Computed values

Compound & Space group & Functional & Result \\
\hline
Zn4B6O13 & I-43m, #217 & the Bethe-Salpeter equation (on r²SCAN's bands) & E_b^BSE (lowest singlet exciton) 0.855 eV; singlet–triplet energy gap ΔE_ST 301.3 meV; f_osc (first bright exciton, optimal polarization) 3.19 per nm³; total oscillator strength density of the lowest-lying bright exciton 3.19 per nm³; offset above S_1 of the lowest singlet exciton that is not optically dark 0.000 meV; E(first bright exciton) − E(S_1) 0.000 meV \\
SrCuBi & P6_3/mmc, #194 & DFT (r2SCAN) & E_f -0.65 eV/atom \\